First-principles data

Ti3FePd2Al3 (P-62m) / r2SCAN meta-GGA / μ_0M_s: 0.13 T / P(EF): 39 %
Ru2NbSn (I4/mmm) / r2SCAN meta-GGA / nearest-neighbour Ru–Nb distance: 2.76 Å / nearest-neighbour Ru–Sn distance: 2.76 Å
Ca3Au4In2 (C2/m) / r2SCAN meta-GGA / bulk modulus B: 59 GPa
La6BiAs3Te2 (C2/m) / r2SCAN+rVV10 / stiffness coefficient c44: 66.6 GPa / stiffness coefficient c55: 30.9 GPa / stiffness coefficient c66: 26.2 GPa / stiffness coefficient c15: 18.9 GPa / stiffness coefficient c25: -10.8 GPa / stiffness coefficient c35: -8.6 GPa